Calculated properties

- D019 Co3Mo (No. 194), Cu(Co), sublattice concentration 1/18: r2SCAN+rVV10 N(E) within ~0.4 eV of E_F 0.710 states/eV per atom, spin polarization near the Fermi level 7.68 %, M_tot per cell 11.08 Bohr magnetons, largest local spin magnetic moment μ_spin 1.130 Bohr magnetons
- Ti2Nb3CN4 (Immm), (010) surface, 6.5 Å film: PBE N(E) within ~0.2 eV of E_F 0.421 states/eV per atom
- Br2CsI2K3 (No. 139): PBE crystal density 2.951 g/cm³, mean nearest-neighbour (NN) spacing 3.477 Å, a-axis lattice constant 7.277 Å, unit-cell parameter c 14.11 Å, average distance between K and its 6 nearest neighbours 3.584 Å
- NbP3Ta2 (No. 5), Ti(Ta) (site 1 of 2), sublattice concentration 1/10: r²SCAN substitutional energy -0.10 eV
- CN2NbTi2(10-10) slab (No. 164), 10.6-Å-thick slab: PBE N(E) within ~0.2 eV of E_F 0.432 states/eV per atom
- CdSnSi2O7 (C2): r²SCAN E_form -2.44 eV per atom
- WTiC2 (R-3m), (11-20) surface, 7.6 Å film: r²SCAN workfunction 4.08 eV
- BrIMg (No. 156), freestanding sheet, 3-layer-thick film: LDA (remark: doubtful) electron affinity χ 3.12 eV
- MnP-type GeNi: optB88-vdW N(E) within ~0.4 eV of E_F 0.310 states/eV per atom
- HfN3TaTi(11-20) slab (No. 156), 9.2-Å-thick slab: PBE workfunction 2.97 eV
- AlN4Sc3(11-20) slab (No. 166), 7.8-Å-thick slab: PET-MAD-S 1.6 (machine-learned potential) surface energy γ 3.00 J/m^2
- Hf3Se8Zr (No. 10), neutral V(Hf) (site 1 of 3), 24-atom supercell, referenced to the pure elements: PET-OMat-S+D3(BJ) (machine-learned potential) defect formation enthalpy ΔH_f 7.12 eV